First-principles data

MgSnPAs (I2_12_12_1, orthorhombic), substitutional Ge impurity at the As site, 1-in-8 replacement / LDA (remark: doubtful) / net spin magnetic moment per cell 0.010 μ_B / largest single-site spin moment (m_max) 0.003 μ_B
Y2SSeH2 (P-3m1, trigonal), neutral vacant Y site, supercell of 24 atoms / LDA (remark: doubtful: the moment doesn't fit the electron count, so bands are partly filled on this k-mesh) / net spin magnetic moment per cell 1.886 μ_B / largest single-site spin moment (m_max) 0.112 μ_B
InGaN2 (Amm2), neutral Ga vacancy (site 2 of 2), 32-atom cell / GGA-PBEsol / net spin magnetic moment per cell 2.986 μ_B / largest single-site spin moment (m_max) 0.511 μ_B
TiCo4Au (F-43m, cubic), substitutional vanadium impurity at the Ti site, 1-in-4 replacement / r²SCAN (remark: doubtful: two programs disagree under PBEsol) / net spin magnetic moment per cell 22.02 μ_B